Simulation summary

Formula; Case; Theory; Remark; Charge-state transition level (0/2−) under the CBM [eV]
interstitial O in amorphous InGaZnO4 of low density (5.24 g/cm³); at a site where it rests at charge 0 as a peroxide ion, with O bonded to Ga at 1.93 Å, In at 2.14 Å, and O bonded to In at 2.24 Å, Zn at 2.31 Å, In at 2.31 Å; HSE06 (relaxed in HSE06); "a learned potential made the glass; not checked against measurements, and a related check on crystals missed; the RPA puts such levels lower in energy; one site in one model"; 0.80